First-principles data

1. VRuPt$_{2}$ in P4/mmm, #123: DFT (r2SCAN) mean Bader basin volume (V) 9.1 Å³, mean Bader basin volume (Ru) 14.5 Å³, mean Bader basin volume (Pt) 16.7 Å³
2. Na3CrV3S8 in R3m: DFT (r2SCAN) mean Bader basin volume (Na) 9.0 Å³, mean Bader basin volume (Cr) 9.6 Å³, mean Bader basin volume (V) 9.4 Å³, mean Bader basin volume (S) 26.8 Å³
3. HTeSe$_{2}$ in C2/m, #12: r²SCAN+rVV10 mean Bader basin volume (H) 7.6 Å³, mean Bader basin volume (Te) 25.9 Å³, mean Bader basin volume (Se) 31.9 Å³
4. IrPdSb in P2$_{1}$/m, #11: DFT (r2SCAN) mean Bader basin volume (Ir) 17.7 Å³, mean Bader basin volume (Pd) 17.8 Å³, mean Bader basin volume (Sb) 17.5 Å³